Calculated properties

compound & space group & case & theory & result \\
\hline
BiSb3Se6 & - & sheet, +2.25% biaxial strain in its plane & PBEsol & strain-induced change in total energy 7.362 meV atom⁻¹; mean in-plane 2D stress (positive = tensile) 1.792 N/m \\
cadmium sulfide & P6$_{3}$mc & biaxial ε$_{∥}$ = +1%, (10-10) plane & Stillinger-Weber (force field) & strain-induced change in total energy 2.024 meV atom⁻¹; mean in-plane stress (negative in compression) 1.292 GPa \\
ZrTaC$_{2}$ & R-3m & -1% axial strain in the [0001] direction & MACE-MPA-0 (machine-learned potential) & strain-induced change in total energy 1.861 meV atom⁻¹; uniaxial stress σ (positive in tension) -4.960 GPa \\
cubic strontium titanate & Pm-3m & biaxial ε$_{∥}$ = +1.5%, (111) plane & PET-OMAD-S (machine-learned potential) & strain-induced change in total energy 5.835 meV atom⁻¹; mean in-plane stress (negative in compression) 5.191 GPa \\